DFT results

Task: estimate the r2SCAN+rVV10 result for In(101) on VN(001) (rock salt structure).
Answer: interfacial work of separation 0.990 J/m², W$_{ad}$ (capped at 2γ_metal) 0.987 J/m², contact angle θ 24.3 degrees and vertical distance across the interface 2.66 angstrom

Q: What does r2SCAN+rVV10 give for CaAg(010) grown on Zr$_5$Al$_3$C(10-11)?
A: The interfacial work of separation is 1.87 J/m², the shortest interfacial contact distance is 2.50 angstrom and the contact potential across the interface is -0.696 eV.

Q: What does r2SCAN+rVV10 give for Sb$_2$S$_3$(100) grown on AlInP$_2$(100) [zincblende (110)]?
A: The interfacial work of separation is 0.374 J/m², the shortest interfacial contact distance is 2.12 angstrom and the interfacial dipole is -0.0575 eV.

Task: estimate the r2SCAN+rVV10 result for AlInP$_2$(100) [zincblende (110)] grown on LaVO$_4$(010), coincidence cell 2.
Answer: interfacial work of separation 0.971 J/m², shortest interfacial contact distance 1.70 angstrom and interfacial dipole 1.04 eV

Q: What does r2SCAN+rVV10 give for InTeI (2L)?
A: The work of adhesion is 0.200 J/m², the interfacial shear stiffness is 8.92 GPa/nm and the interlayer gap d$_{gap}$ (nucleus to nucleus) is 2.39 angstrom.

Task: estimate the r2SCAN+rVV10 result for Fm-3m CoSi2(111) on Pm-3m MgAg(110).
Answer: interfacial work of separation 2.30 J/m², shortest interfacial contact distance 2.48 angstrom and contact potential across the interface 1.03 eV

Task: estimate the r2SCAN+rVV10 result for Fm-3m Au(110) on P21/m Bi2In4S9(101), fit 3 (remark: this method failed a lab check: work of separation).
Answer: interfacial work of separation 0.799 J/m²

Task: estimate the r2SCAN+rVV10 result for Im-3m W(111) on P-3m1 Ti2O(0001).
Answer: interfacial work of separation 4.99 J/m², shortest interfacial contact distance 2.40 angstrom and contact potential across the interface -0.467 eV